Simulation summary

Q: What does DFT (r2SCAN) give for tetragonal GaGe2NiSr [I-4m2, no. 119]?
A: The volume is 18.8 Å³/atom.

Task: estimate the r²SCAN+rVV10 result for monoclinic Ge3PbSe4 [Pm, no. 6].
Answer: electrons per atom (filled shells, Se 4p) 4.4 and band centre from the valence band top (filled shells, Se 4p) -2.91 eV

Q: What does r²SCAN+rVV10 give for orthorhombic AsBi3Y4 [Cmmm, no. 65]?
A: The energy of formation is -1.28 eV/atom.

Task: estimate the r²SCAN+rVV10 result for monoclinic Ba2GeTe5 [Cm, no. 8].
Answer: electron density of states mass 0.62 m_e, effective density of conduction states at 300 K 1.2e+19 per cm³, distance to the next conduction band 0.60 eV, hole mass 0.28 m_e, hole density of states mass 0.64 m_e and effective density of valence states at 300 K 1.3e+19 per cm³